| formula | case | method | remark | N 1s XPS peak shift in binding energy, referenced to the N site bonded to 2 C and Sn in the gas-phase TDMASn precursor [eV] |
|---|---|---|---|---|
| (101)-oriented α-cristobalite SiO$_{2}$ with 4.9 × 10¹⁴ surface Si-CH$_{3}$ groups/cm² | N atom (in C2H6N; bonded to 2 C, and to Si of the surface) of reacted Sn(NMe2)4 (split into C7H21N3Sn (with CH3 from the slab, with no bond to the surface) and C2H6N (on Si)), coverage 0.61 per nm² | HSE06 ΔSCF on r2SCAN+rVV10 geometries | not checked against measurements; other products may be lower | -0.29 |